{"formula": "aqueous cleavage of the P-O bond of [PH(O)(OH)-OPH(O)2]⁻ by water", "case": "3 additional explicit water molecules, pure water, direct pathway without an adduct", "xc": "B3LYP-D4/C-PCM", "remark": "this method missed its lab check", "Gibbs free energy increase at 25 °C between the two points that define the ωB97M-V barrier [kJ/mol]": 104.2}
{"formula": "bare TiN(100)", "case": "reaction [C4H9S]* + MoF6 → F* + [C4H9S]MoF5 at a full inhibitor layer of butanethiol (bound by BuSH → C4H9S* + ½ H2; 5.6 per nm²), less one molecule per cell,, 1.78 nm² cell, gas at 10 Pa", "xc": "transition-state theory on r²SCAN+rVV10", "remark": "not checked against measurements; from a constrained structure, not a true saddle; the adsorbed precursor is ionized, so this holds only at about one per cell; the products lie above the transition state; the reference layer relaxed to a lower form; the top may be a constrained point on the way into the layer; with estimated vibrations", "log10 of net reaction events per site per second at 250 °C, disregarding competing reactions": -15.0, "log10 of net reaction events per site per second at 400 °C, disregarding competing reactions": -7.0, "log10 of net reaction events per site per second at 550 °C, disregarding competing reactions": -2.0}
{"formula": "dipolar dissociation (DD) channel e⁻ + AsH2Cl → Cl⁻ + [AsH2]⁺ + e⁻ (gas phase)", "xc": "B2GP-PLYP-D3(BJ)//ωB97X-D3(BJ)", "remark": "not checked against measurements", "thermochemical threshold Eth(0 K) [eV]": 8.90}
{"formula": "aqueous complexation reaction Ni(NO3)(H2O)5⁺ + NO3⁻ = Ni(NO3)2(H2O)4⁰ + H2O", "case": "ligand, in any protonation state: nitrate", "xc": "LC-ωPBE-D3(BJ)/SMD//B3LYP-D4 with no outer waters", "remark": "the same calculation in ωB97M-V/SMD missed its lab check; the method's mean absolute error on like measurements is 8.8 log units", "log₁₀ K_bind (25 °C)": -0.3}